Simulation summary

Crystal	Space group	System	Functional	Workfunction (of the face with Si) [eV]
titanium(III) nitride	Fm-3m, #225	cleavage fracture on a (100) plane decorated with Si_N substitutional defects, Si at 2.79 atoms per nm² = 1 per 4 primitive cells of the plane, no net charge, cut between atomic planes spaced 2.12 Å, Ti+N on both sides, relaxed cleaved surface carrying Si	DFT-r2SCAN	4.3